{"compound": "orthorhombic Ag4Al3", "space_group": "No. 71", "system": "-2% isotropic strain within the (001) plane", "method": "EAM (force field)", "remark": "doubtful: it relaxed to a cell whose proportions differ from the given one's by over 8%; without LO-TO splitting", "highest optical phonon frequency at Γ [cm⁻¹]": 271}